the reaction CH3CCHCCH2* → CH3CCHCCH* + H* on Al/Co-terminated CoAl(110) by harmonic transition-state theory on RPBE//rev-vdW-DF2 → log10 of the forward rate constant in s⁻¹ (200 °C) 11.4, log10 of the forward rate constant in s⁻¹ (300 °C) 11.7, log10 of the forward rate constant in s⁻¹ (400 °C) 12.0, log10 of the backward rate constant in s⁻¹ (300 °C, per site at unit coverages) 5.3
reaction Mo((CH3)3CNH)((CH3)3CN)(NH2)* → Mo((CH3)3CNH2)((CH3)3CN)(NH)* on Mo/N-terminated β-Mo2N(001) by harmonic transition-state theory on rev-vdW-DF2 (remark: this method missed its lab check on barriers; the program warned about an electronic state) → log10 of the forward rate constant in s⁻¹ (200 °C) -0.3, log10 of the forward rate constant in s⁻¹ (300 °C) 2.2, log10 of the forward rate constant in s⁻¹ (400 °C) 4.0
Pt(CH2CHCH2)(CH2CHCH) dissociation into Pt(CH2CHCH2) and CH2CHCH on the Si-terminated (011) surface of PtSi (lattice axes b < a < c) by harmonic transition-state theory on r2SCAN+rVV10//rev-vdW-DF2 (remark: the same calculation in rev-vdW-DF2 missed its lab check on barriers; the barrier may be far too high, as the path may not begin at the reactant's lowest pose; DFT didn't follow the whole path) → log10 of the forward rate constant in s⁻¹ (200 °C) 3.2, log10 of the forward rate constant in s⁻¹ (300 °C) 4.9, log10 of the forward rate constant in s⁻¹ (400 °C) 6.1, log10 of the backward rate constant in s⁻¹ (300 °C, per site at unit coverages) 1.3
CH2CC* → CHCC* + H* on Al/Rh-terminated RhAl(110) by harmonic transition-state theory on optB88-vdW//rev-vdW-DF2 (remark: the same calculation in rev-vdW-DF2 missed its lab check on barriers) → log10 of the forward rate constant in s⁻¹ (200 °C) 2.2, log10 of the forward rate constant in s⁻¹ (300 °C) 4.1, log10 of the forward rate constant in s⁻¹ (400 °C) 5.4, log10 of the backward rate constant in s⁻¹ (300 °C, per site at unit coverages) 6.4
the reaction SiBrI2* → SiI2* + Br* on Si-terminated hexagonal MoSi2(10-11) by harmonic transition-state theory on rev-vdW-DF2 (remark: this method missed its lab check on barriers; the surface itself rearranges) → log10 of the forward rate constant in s⁻¹ (200 °C) 9.4, log10 of the forward rate constant in s⁻¹ (300 °C) 10.0, log10 of the forward rate constant in s⁻¹ (400 °C) 10.4, log10 of the backward rate constant in s⁻¹ (300 °C, per site at unit coverages) 2.9
surface step MoI4* + H* ⟶ MoI3* + HI* on Mo5Si3(110) terminated by Si by harmonic transition-state theory on r2SCAN+rVV10//rev-vdW-DF2 (remark: the same calculation in rev-vdW-DF2 missed its lab check on barriers; only an estimate, as no saddle converged) → log10 of the forward rate constant in s⁻¹ (200 °C, per site at unit coverages) -1.6, log10 of the forward rate constant in s⁻¹ (300 °C, per site at unit coverages) 0.9, log10 of the forward rate constant in s⁻¹ (400 °C, per site at unit coverages) 2.6, log10 of the backward rate constant in s⁻¹ (300 °C, per site at unit coverages) -2.8
step in which adsorbed Ta(CH3)3Cl and adsorbed AlH(CH3)2Cl react to give adsorbed Ta(CH3)4Cl and adsorbed AlH(CH3)Cl on Al-terminated Al3Ta(110) by harmonic transition-state theory on r2SCAN+rVV10//rev-vdW-DF2 (remark: the same calculation in rev-vdW-DF2 missed its lab check on barriers; close to its periodic image, so may depend on the cell's size) → log10 of the forward rate constant in s⁻¹ (200 °C, per site at unit coverages) -10.5, log10 of the forward rate constant in s⁻¹ (300 °C, per site at unit coverages) -6.7, log10 of the forward rate constant in s⁻¹ (400 °C, per site at unit coverages) -4.1, log10 of the backward rate constant in s⁻¹ (300 °C, per site at unit coverages) -0.6
dissociation of adsorbed BH2OC(CH3)(CHC(CH3)(O)) into acac* and BH2* on Mo(321), acac: acetylacetonate by harmonic transition-state theory on optB88-vdW//rev-vdW-DF2 (remark: the same calculation in rev-vdW-DF2 missed its lab check on barriers) → log10 of the forward rate constant in s⁻¹ (200 °C) 8.4, log10 of the forward rate constant in s⁻¹ (300 °C) 9.2, log10 of the forward rate constant in s⁻¹ (400 °C) 9.8, log10 of the backward rate constant in s⁻¹ (300 °C, per site at unit coverages) 1.6, log10 of the reaction probability per collision from the gas (300 °C) 0.0